First-principles data

BiSbSTe2 (#160) | MACE-MPA-0+D3(BJ) (machine-learned potential) | volume: 29.6 Å³ per atom
PbGe2Si3C3Sn3 (#8) | PBE | theoretical band gap: 0.00 eV
3R-NbS2, sheet, 2 monolayers | LDA | density of states within about 0.2 eV of the Fermi level: 0.837 states/eV per atom
Ga3Al9O16N2 (P1), far pair | r²SCAN+D3(BJ) | net spin moment of the cell: 2 μB | largest spin moment on one atom: 0.611 μB